When adsorbed I* on the (100) facet of copper [Fm3̄m, cubic] (unreconstructed vicinal (9 1̄ 1) surface, steps along [011], 11.4 Å terraces, one I per 7.6 Å of step, I at the step bonded to 2 terrace, 1 step-edge and 2 step-foot Cu) is calculated with RPBE on rescaled PBEsol geometries (remark: not checked against measurements), the E − E(most stable terrace site) is 0.19 eV.